We ran r2SCANh on Mg₂CdHgZn₂Te₆ (P2) (remark: doubtful: it includes the strain energy of another functional's geometry) and found that its mixing energy relative to MgCdZnTe₃ and MgHgZnTe₃ in the P2 structure is -0.144 meV atom⁻¹.